hcp Y, (0001)-plane biaxial strain: +2.4% by MEAM (force field) -> strain energy per atom 9.624 meV atom⁻¹, mean in-plane stress σ_∥ (positive = tensile) 1.860 GPa
Ca₄Mg₇Zn in No. 38, +2% biaxial strain parallel to (001), zero out-of-plane strain by DFT-PBEsol -> average DOS within approximately ±0.4 eV of the Fermi level 0.675 states/eV per atom, mean in-plane stress σ_∥ (positive = tensile) 1.441 GPa
LiFeZr₂O₆ in No. 38 by DFT-PBEsol (remark: not the ground state) -> net spin moment 0.50 μ_B/atom
NaLi₂F₃ in No. 10 by SevenNet-l3i5 (machine-learned potential) -> ΔE_f -2.85 eV per atom
Cu3Au-type Pt₃Ni, (001)-plane biaxial strain: +1% by MEAM (force field) -> strain energy per atom 2.364 meV atom⁻¹, mean in-plane stress σ_∥ (positive = tensile) 2.634 GPa
SmLaRh₂Pt₂ in No. 44, (001)-plane biaxial strain: -1.5% by DFT-PBEsol -> average volume per atom 18.2 Å3/atom
Ge2In2S5, sheet by DFT-HSE06 -> calculated E_g 1.14 eV
Ba₃Zr₂SnO₉ in No. 123, at a pressure of 4 GPa by DFT-r2SCAN -> average electron effective mass 0.46 mₑ